When the (010) surface of RbO in Immm (11.9 Å film) is calculated with GGA-PBEsol, the E_vac − E_CBM is 1.4 eV.